PBEsol run on 4-atom indium cluster on the (110) surface of tungsten, most stable configuration found, no reaction with the surface (remark: the same calculation in r2SCAN+rVV10 missed its lab check) finished: binding energy per atom against isolated adatoms (positive if bound) = 0.23 eV, energy to detach one atom as an isolated adatom = 0.39 eV, binding energy per atom against free atoms (positive if bound) = 3.54 eV, energy to split into adsorbed clusters of 2 and 2 atoms = 0.44 eV
rev-vdW-DF2 run on a 3-atom Pd cluster on bare α-Al2O3(0001), lowest form found, unreacted with the surface (remark: the same calculation in r2SCAN+rVV10 missed its lab check; the flat form isn't level) finished: binding energy per atom against isolated adatoms (positive if bound) = 0.60 eV, energy to detach one atom as an isolated adatom = 1.11 eV, energy per atom relative to the bulk metal = 1.81 eV, binding energy per atom against free atoms (positive if bound) = 2.21 eV
r2SCAN+rVV10 run on Ru2 cluster adsorbed on clean TaC(100), most stable configuration found, no reaction with the surface (remark: this method missed its lab check) finished: binding energy per atom against isolated adatoms (positive if bound) = 0.51 eV, energy to detach one atom as an isolated adatom = 1.02 eV, energy per atom relative to the bulk metal = 1.55 eV, binding energy per atom against free atoms (positive if bound) = 5.12 eV
r2SCAN+rVV10 run on supported cluster of 2 ruthenium atoms on bare β-Si3N4(0001), most stable configuration found, no reaction with the surface (remark: this method missed its lab check; the surface is metastable, as it has a lower form) finished: binding energy per atom against isolated adatoms (positive if bound) = 0.09 eV, energy to detach one atom as an isolated adatom = 0.18 eV, energy per atom relative to the bulk metal = 1.26 eV, binding energy per atom against free atoms (positive if bound) = 5.41 eV
PBEsol run on 5-atom gold cluster on the (111) surface of platinum, most stable configuration found, no reaction with the surface (remark: the same calculation in r2SCAN+rVV10 missed its lab check; a larger cell may hold a lower, longer shape) finished: binding energy per atom against isolated adatoms (positive if bound) = 0.30 eV, energy to detach one atom as an isolated adatom = 0.49 eV, energy per atom relative to the bulk metal = 0.21 eV, binding energy per atom against free atoms (positive if bound) = 3.53 eV, energy to split into adsorbed clusters of 3 and 2 atoms = 0.71 eV
RPBE run on a 4-atom Pt cluster on Cu(100), lowest form found, unreacted with the surface (remark: the same calculation in r2SCAN+rVV10 missed its lab check; a larger cell may hold a lower, longer shape) finished: binding energy per atom against isolated adatoms (positive if bound) = 0.18 eV, energy to detach one atom as an isolated adatom = 0.05 eV, energy per atom relative to the bulk metal = 0.26 eV, binding energy per atom against free atoms (positive if bound) = 4.57 eV, energy to split into adsorbed clusters of 2 and 2 atoms = 0.48 eV
HSE06+D3(BJ)//r2SCAN+rVV10 run on Ni_4/ML-WS2 (ML = monolayer), most stable configuration found, no reaction with the surface (remark: the same calculation in r2SCAN+rVV10 missed its lab check; the program warned about an electronic state) finished: binding energy per atom against isolated adatoms (positive if bound) = 0.12 eV
rev-vdW-DF2 run on cluster of 3 iridium atoms on the (101) face of α-cristobalite SiO2 bearing 4.9 silicon-bound CH3 groups per square nanometer, most stable configuration found, no reaction with the surface (remark: the same calculation in r2SCAN+rVV10 missed its lab check; rests on an intact structure that is metastable against reacting with the surface) finished: binding energy per atom against isolated adatoms (positive if bound) = 3.12 eV, energy to detach one atom as an isolated adatom = 4.50 eV, energy per atom relative to the bulk metal = 4.13 eV, binding energy per atom against free atoms (positive if bound) = 3.58 eV
PBEsol run on Cu6 cluster adsorbed on clean RuO2(110), most stable configuration found, no reaction with the surface (remark: the same calculation in r2SCAN+rVV10 missed its lab check; the slab's magnetism may be an artefact) finished: binding energy per atom against isolated adatoms (positive if bound) = 0.86 eV, energy to detach one atom as an isolated adatom = 0.46 eV, energy per atom relative to the bulk metal = 0.75 eV, binding energy per atom against free atoms (positive if bound) = 3.33 eV, energy to split into adsorbed clusters of 4 and 2 atoms = 0.15 eV, energy to split into adsorbed clusters of 3 and 3 atoms = 0.98 eV
HSE06+D3(BJ)//r2SCAN+rVV10 run on Mo4 cluster adsorbed on clean GaN(10-10), most stable configuration found, no reaction with the surface (remark: the same calculation in r2SCAN+rVV10 missed its lab check; rests on an intact structure that is metastable against reacting with the surface) finished: binding energy per atom against isolated adatoms (positive if bound) = 1.22 eV, binding energy per atom against free atoms (positive if bound) = 3.79 eV, energy to split into adsorbed clusters of 2 and 2 atoms = 1.10 eV
r2SCAN+rVV10 run on Au_2/ML-MoS2 (ML = monolayer), most stable configuration found, no reaction with the surface (remark: this method missed its lab check) finished: binding energy per atom against isolated adatoms (positive if bound) = 0.96 eV, energy to detach one atom as an isolated adatom = 1.92 eV, energy per atom relative to the bulk metal = 1.82 eV, binding energy per atom against free atoms (positive if bound) = 2.00 eV
rev-vdW-DF2 run on Ru_2 on monolayer h-BN, most stable configuration found, no reaction with the surface (remark: the same calculation in r2SCAN+rVV10 missed its lab check) finished: binding energy per atom against isolated adatoms (positive if bound) = 1.27 eV, energy to detach one atom as an isolated adatom = 2.55 eV, energy per atom relative to the bulk metal = 4.70 eV, binding energy per atom against free atoms (positive if bound) = 2.46 eV
PBEsol run on 1T-HfS2-monolayer-supported Ti6 cluster, most stable configuration found, no reaction with the surface (remark: the same calculation in r2SCAN+rVV10 missed its lab check; its magnetic state differs between methods) finished: binding energy per atom against isolated adatoms (positive if bound) = -0.14 eV, energy to detach one atom as an isolated adatom = -0.10 eV, energy per atom relative to the bulk metal = 0.63 eV, binding energy per atom against free atoms (positive if bound) = 5.19 eV, energy to split into adsorbed clusters of 4 and 2 atoms = 0.50 eV, energy to split into adsorbed clusters of 3 and 3 atoms = -0.52 eV
RPBE run on 6-atom silver cluster on the (110) surface of molybdenum, most stable configuration found, no reaction with the surface (remark: the same calculation in r2SCAN+rVV10 missed its lab check) finished: binding energy per atom against isolated adatoms (positive if bound) = 0.06 eV, energy to detach one atom as an isolated adatom = 0.11 eV, energy per atom relative to the bulk metal = -0.30 eV, binding energy per atom against free atoms (positive if bound) = 2.32 eV, energy to split into adsorbed clusters of 4 and 2 atoms = 0.16 eV, energy to split into adsorbed clusters of 3 and 3 atoms = 0.20 eV
PBEsol run on Ti ad-cluster of 5 atoms on Ti(0001), most stable configuration found, no reaction with the surface (remark: the same calculation in r2SCAN+rVV10 missed its lab check; the program warned about an electronic state; the slab's magnetism may be an artefact) finished: binding energy per atom against isolated adatoms (positive if bound) = 0.41 eV, energy to detach one atom as an isolated adatom = 0.59 eV, energy per atom relative to the bulk metal = 0.32 eV, binding energy per atom against free atoms (positive if bound) = 5.50 eV, energy to split into adsorbed clusters of 3 and 2 atoms = 0.59 eV
HSE06+D3(BJ)//r2SCAN+rVV10 run on Mo_2 cluster on H-terminated 4H-SiC(0001) (one H per top-layer Si atom), lowest-energy structure found, surface reactions included (remark: the same calculation in r2SCAN+rVV10 missed its lab check; it reacts with the surface, and a lower structure may well be missing; the program warned about an electronic state) finished: binding energy per atom against isolated adatoms (positive if bound) = 1.22 eV
r2SCAN+rVV10 run on W cluster of 6 atoms on θ-TaN(0001) with the next N layer fully replaced by NH, most stable configuration found, no reaction with the surface (remark: this method missed its lab check; a larger cell may hold a lower, longer shape; rests on an intact structure that is metastable against reacting with the surface; the program warned about an electronic state; the slab's magnetism may be an artefact; an idealized termination) finished: binding energy per atom against isolated adatoms (positive if bound) = 0.96 eV, energy to detach one atom as an isolated adatom = 1.44 eV, energy per atom relative to the bulk metal = 3.03 eV, binding energy per atom against free atoms (positive if bound) = 5.32 eV, energy to split into adsorbed clusters of 4 and 2 atoms = 1.84 eV, energy to split into adsorbed clusters of 3 and 3 atoms = 1.80 eV
r2SCAN+rVV10 run on Re_4/ML-WSe2 (ML = monolayer), most stable configuration found, no reaction with the surface (remark: this method missed its lab check; rests on an intact structure that is metastable against reacting with the surface) finished: binding energy per atom against isolated adatoms (positive if bound) = 2.93 eV, energy to detach one atom as an isolated adatom = 4.29 eV, energy to split into adsorbed clusters of 2 and 2 atoms = 4.39 eV
r2SCAN+rVV10 run on a 2-atom Ru cluster on Si(100)-(2×1), with one H on each dimer atom, lowest form found, including any reaction with the surface (remark: this method missed its lab check; an atom lies within the surface; it reacts with the surface, and a lower structure may well be missing) finished: binding energy per atom against isolated adatoms (positive if bound) = 0.34 eV, energy per atom relative to the bulk metal = 1.80 eV, binding energy per atom against free atoms (positive if bound) = 4.87 eV
PBEsol run on Ir6 cluster adsorbed on clean IrO2(110), most stable configuration found, no reaction with the surface (remark: the same calculation in r2SCAN+rVV10 missed its lab check; may include a change of the surface itself; the thin slab distorts) finished: binding energy per atom against isolated adatoms (positive if bound) = 1.97 eV, energy to detach one atom as an isolated adatom = 1.66 eV
PBEsol run on 3-atom Ru cluster on Ru(0001), with a full layer of H in fcc hollows, lowest-energy structure found, surface reactions included (remark: the same calculation in r2SCAN+rVV10 missed its lab check; it reacts with the surface, and a lower structure may well be missing) finished: binding energy per atom against isolated adatoms (positive if bound) = 1.30 eV, energy per atom relative to the bulk metal = 1.63 eV, binding energy per atom against free atoms (positive if bound) = 6.14 eV
RPBE run on Zn_2 cluster on the clean Ti-terminated TiN(111) surface, most stable configuration found, no reaction with the surface (remark: the same calculation in r2SCAN+rVV10 missed its lab check; the slab's magnetism may be an artefact) finished: binding energy per atom against isolated adatoms (positive if bound) = 0.04 eV, energy to detach one atom as an isolated adatom = 0.08 eV, energy per atom relative to the bulk metal = -0.51 eV, binding energy per atom against free atoms (positive if bound) = 1.25 eV
RPBE run on 2-atom W cluster on bare WC(0001), ending in W, most stable configuration found, no reaction with the surface (remark: the same calculation in r2SCAN+rVV10 missed its lab check) finished: binding energy per atom against isolated adatoms (positive if bound) = 0.20 eV, energy to detach one atom as an isolated adatom = 0.39 eV, energy per atom relative to the bulk metal = 1.80 eV, binding energy per atom against free atoms (positive if bound) = 5.85 eV
r2SCAN+rVV10 run on Cu3 cluster adsorbed on clean RuAl(110), most stable configuration found, no reaction with the surface (remark: this method missed its lab check; the program warned about an electronic state; the slab's magnetism may be an artefact) finished: binding energy per atom against isolated adatoms (positive if bound) = 0.23 eV, energy to detach one atom as an isolated adatom = 0.40 eV, energy per atom relative to the bulk metal = 0.43 eV, binding energy per atom against free atoms (positive if bound) = 3.71 eV
rev-vdW-DF2 run on 1T-PtSe2-monolayer-supported Al3 cluster, most stable configuration found, no reaction with the surface (remark: the same calculation in r2SCAN+rVV10 missed its lab check; rests on an intact structure that is metastable against reacting with the surface; the flat form isn't level) finished: binding energy per atom against isolated adatoms (positive if bound) = 0.18 eV, energy to detach one atom as an isolated adatom = 0.47 eV, energy per atom relative to the bulk metal = 1.13 eV, binding energy per atom against free atoms (positive if bound) = 2.22 eV
r2SCAN+rVV10 run on supported tungsten cluster of 6 atoms on uncovered CoSi2(111) (Si-Co-Si trilayer-terminated), most stable configuration found, no reaction with the surface (remark: this method missed its lab check; rests on an intact structure that is metastable against reacting with the surface) finished: binding energy per atom against isolated adatoms (positive if bound) = -0.89 eV, energy to detach one atom as an isolated adatom = -1.12 eV, energy per atom relative to the bulk metal = 1.51 eV, binding energy per atom against free atoms (positive if bound) = 6.84 eV, energy to split into adsorbed clusters of 4 and 2 atoms = -0.05 eV, energy to split into adsorbed clusters of 3 and 3 atoms = 0.30 eV
RPBE run on In3 cluster adsorbed on clean ZrN(100), most stable configuration found, no reaction with the surface (remark: the same calculation in r2SCAN+rVV10 missed its lab check) finished: binding energy per atom against isolated adatoms (positive if bound) = 0.29 eV, energy to detach one atom as an isolated adatom = 0.31 eV, binding energy per atom against free atoms (positive if bound) = 1.90 eV
PBEsol run on a 2-atom W cluster on bare bixbyite In2O3(111), lowest form found, including any reaction with the surface (remark: the same calculation in r2SCAN+rVV10 missed its lab check; it reacts with the surface, and a lower structure may well be missing) finished: binding energy per atom against isolated adatoms (positive if bound) = -0.49 eV, energy per atom relative to the bulk metal = 1.11 eV, binding energy per atom against free atoms (positive if bound) = 8.03 eV
r2SCAN+rVV10 run on a 5-atom Cu cluster on monolayer 1T-SnS2, lowest form found, unreacted with the surface (remark: this method missed its lab check; rests on an intact structure that is metastable against reacting with the surface) finished: binding energy per atom against isolated adatoms (positive if bound) = -0.25 eV, energy to detach one atom as an isolated adatom = 0.14 eV, energy per atom relative to the bulk metal = 1.21 eV, binding energy per atom against free atoms (positive if bound) = 2.92 eV
r2SCAN+rVV10 run on 2-atom tantalum cluster on the (111) surface of aluminum, lowest-energy structure found, surface reactions included (remark: this method missed its lab check; includes a reaction with the surface) finished: binding energy per atom against isolated adatoms (positive if bound) = 1.31 eV, energy to detach one atom as an isolated adatom = 2.63 eV, energy per atom relative to the bulk metal = 2.69 eV, binding energy per atom against free atoms (positive if bound) = 5.61 eV
PBEsol run on Cu_5 on H-terminated Ge(100)-(2×1), one H per dimer atom, most stable configuration found, no reaction with the surface (remark: the same calculation in r2SCAN+rVV10 missed its lab check; an atom lies within the surface; includes the cost of raising sunken adatoms to the surface; rests on an intact structure that is metastable against reacting with the surface) finished: binding energy per atom against isolated adatoms (positive if bound) = 0.63 eV
PBEsol run on Sn4 cluster adsorbed on clean AlN(10-10), most stable configuration found, no reaction with the surface (remark: the same calculation in r2SCAN+rVV10 missed its lab check) finished: binding energy per atom against isolated adatoms (positive if bound) = 0.57 eV, energy to detach one atom as an isolated adatom = 0.87 eV, energy to split into adsorbed clusters of 2 and 2 atoms = 1.35 eV